{"formula": "Cs5GdO3S", "sg": "P1", "xc": "PBE", "atomic volume [Å³ per atom]": 35.0}
{"formula": "Cd2Co3O8", "sg": "C2/m", "xc": "r2SCAN", "atomic volume [Å³ per atom]": 10.8}